## HgPb3 in Pm-3m, (111)-oriented surface
r²SCAN results
surface energy: 0.32 J/m²

## Ge6Lu2Ni in C2/m, (221)-oriented surface, no spin
r2SCAN+rVV10 results
surface energy: 1.38 J/m²

## HfNi in Pmma, (001)-oriented surface, no spin
r²SCAN results
surface energy: 1.66 J/m²

## GaIrRuZr in Pmmm, (011)-oriented surface
r²SCAN results
surface energy: 2.19 J/m²

## Cu3O12V4Y in Im-3, (110)-oriented surface
r²SCAN results
surface energy: 1.22 J/m²

## FePd in P4/mmm, (110)-oriented surface
r²SCAN results
surface energy: 1.89 J/m²

## CoAl3 in Pnma, (121) surface, no spin
r²SCAN results
remark: perhaps lowered by a distortion
surface energy: 1.71 J/m²

## Hf2Os10Sc5Ta3 in R-3m, (01-12)-oriented surface
r²SCAN results
surface energy: 3.07 J/m²

## LiNa2NbO4 in P2/c, (010)-oriented surface
r²SCAN results
surface energy: 0.61 J/m²

## B2C2Th in P4/mbm, (001)-oriented surface
r²SCAN results
surface energy: 1.88 J/m²

## Cu8MgSc3 in P3m1, (0001)-oriented surface
r²SCAN results
surface energy: 1.50 J/m²

## HfN2Sc in P4/mmm, (110)-oriented surface
r²SCAN results
surface energy: 1.56 J/m²